With rSCAN, we obtain for AgNb (space group Pm3̄m) a mixing energy relative to Nb and Ag in the Im3̄m structure of 544.2 meV/atom.